Q: What does DFT-HSE06 give for an N dangling bond (backed by three Ga) with S in place of the N near the interface of SiO2 on the polar faces of Al0.25Ga0.75N (1.1 Å into the Al0.25Ga0.75N from interface 2, the N face, (000-1), of Al0.25Ga0.75N against SiO2) (remark: one site in one model; the defect moves or rebonds away from this site; this method missed its lab check)?
A: The trap energy ET − EV for the +2/0 transition, with respect to the Al0.25Ga0.75N valence band is 1.22 eV.

Task: estimate the HISS result for the Se-for-N substitution at a threefold N bonded to two Ga and one Al, close to the interface between Si3N4 and the polar faces of Al0.25Ga0.75N (1.1 Å deep in Al0.25Ga0.75N, interface 2, N-face (000-1) Al0.25Ga0.75N/Si3N4) (remark: one site in one model; one charge is only metastable; includes a wider rearrangement of the stack; the carrier is trapped on other atoms nearby; the same calculation in HSE06 missed its lab check).
Answer: trap energy ET − EV for the 0/-1 transition, with respect to the Al0.25Ga0.75N valence band 5.00 eV

Task: estimate the HISS result for a near-interface H_i at the Al0.25Ga0.75N(0001)/Al2O3 interface (2.4 Å into the Al0.25Ga0.75N from interface 2, the N face, (000-1), of Al0.25Ga0.75N against Al2O3, bonded to 1 N at charge +1, bonded to 2 Al + 1 Ga at charge -1) (remark: one site in one model; one charge is only metastable; the same calculation in HSE06 missed its lab check).
Answer: trap energy ET − EV for the +1/0 transition, with respect to the Al0.25Ga0.75N valence band 5.27 eV